DFT results

According to DFT-PBEsol, Ni4AgAl5 [P4/mmm] has an electronic DOS in a window of about ±0.2 eV centered on the Fermi energy of 0.363 states/eV per atom, a shear modulus (VRH average) of 66.14 GPa, a Young's modulus E in the Hill approximation of 173.5 GPa, an elastic stiffness coefficient c11 of 217.2 GPa, an elastic stiffness coefficient c12 of 123.5 GPa and an elastic stiffness coefficient c13 of 131.6 GPa.
According to r2SCAN+D3(BJ), TiNBr [R-3m, rhombohedral] (-3% uniaxial deformation along [11-20], cell otherwise fixed) has an average nearest-neighbor distance of 2.226 angstrom, a shortest Ti nearest-neighbour distance of 1.980 angstrom and a maximum distance from Ti to its first-shell neighbors of 2.026 angstrom.
According to PET-OMat-S (machine-learned potential), IrRhCdAl intermetallic [F-43m, cubic] has a lowest zone-center optical phonon frequency (negative if imaginary) of 144.6 1/cm.
At the OFR2 level, LaTiRh2Zn [I-4m2] shows an atomic volume of 18.6 Å^3/atom.
Measurements on Al2CO (wurtzite, P63mc) find a density of 3.09 g/cm³ (X-ray density). At the DFT-HSE06 level, Al2CO [R-3m, rhombohedral] shows a cell length a of 3.058 angstrom, a c lattice constant of 29.22 angstrom, a mass density of 3.452 g cm⁻³, an average nearest-neighbor distance of 1.947 angstrom, a shortest C nearest-neighbour distance of 1.930 angstrom and a maximum distance from C to its first-shell neighbors of 2.186 angstrom.
At the HISS level, ruthenium copper bismuth oxide (RuCuBi2O6) [R3, rhombohedral] (under 4 GPa pressure) (remark: not the ground state) shows a magnetization M of 0.30 Bohr magnetons per atom.
According to DFT-PBEsol, Cu2ZnBr4 [P-42m] has an atomic volume of 24.3 Å^3/atom.
According to DFT (LDA), SiGeCl4 [Pmn21, orthorhombic] (ε_biax = +2% in the (100) plane) has an E_strained − E_unstrained of 1.522 meV/atom and a ⟨σ∥⟩ (tension positive) of 0.442 GPa.
At the vdW-DF3-opt1 level, Cu7Al intermetallic [Fm-3m, cubic] shows a heat of formation of -0.09 eV/atom.
At the DFT-r2SCAN level, AgCuAl4 [R-3m] shows an electronic DOS in a window of about ±0.2 eV centered on the Fermi energy of 0.271 states/eV per atom, an intraband plasma frequency ωp (isotropic average) of 7.657 eV, a bare in-plane plasma frequency ωp,ab of 7.765 eV, a c-axis Drude plasma frequency of 7.438 eV, a ρ0λ averaged over transport directions of 10.21 10⁻¹⁶ Ω m² and a basal-plane ρλ of 9.878 10⁻¹⁶ Ω m².
At the DFT (LDA) level, TiSi3C4 [P3m1, trigonal] (under 2.5 GPa pressure) shows a calculated energy gap of 0.96 eV.
At the DFT-r2SCAN level, Ir2CuNiAl4 [C222] (remark: without LO-TO splitting) shows an ω_max(Γ) of 512 1/cm.
According to SevenNet-0+D3(BJ) (machine-learned potential), Pt3S4O2 [R3, rhombohedral] has an incompressibility of 77 GPa.
At the r2SCAN+D3(BJ) level, hafnium zirconium tin selenide (HfZrSnSe6) [P312, trigonal] shows a lowest zone-center optical phonon frequency (negative if imaginary) of 43.22 1/cm.
At the HISS+SOC level, Ga2S2Se [Cc, monoclinic] shows an atomic volume of 23.1 Å^3/atom.
According to DFT-r2SCAN, Ti3Si5C8 [P3m1, trigonal] has a calculated minimum direct band gap of 0.927 eV.
According to DFT-r2SCAN, Zr3TaNi2 intermetallic [Fmm2, orthorhombic] has a ρ(300 K) of 68.9 micro-ohm cm.
According to DFT-PBEsol, ZrPd2Ag intermetallic [I4/mmm, tetragonal] has a heat of formation of -0.59 eV/atom.
According to HSEsol, tantalum phosphide (TaP2) [Immm, orthorhombic] has a calculated energy gap of 0.00 eV.
According to PET-MAD-S 1.6 (machine-learned potential), Li2K2SeTe [P4mm, tetragonal] has a heat of formation of -1.34 eV/atom.
At the HISS level, Mo4Se3 [R-3m] (on the lattice of Bi4Se3) shows a magnetization M of 0.89 Bohr magnetons per atom.
At the DFT-r2SCAN level, hafnium selenide (Hf3Se) [Cmcm, orthorhombic] (at the lattice parameters of Ti3Se) shows an electronic DOS in a window of about ±0.2 eV centered on the Fermi energy of 0.389 states/eV per atom.
At the DFT-r2SCAN level, CoIr5Ni3 intermetallic [P31m, trigonal] shows an atomic volume of 12.9 Å^3/atom.
According to PBEsol+SOC, CoNi3Al2 intermetallic [P2/m, monoclinic] has a magnetization M of 0.27 Bohr magnetons per atom.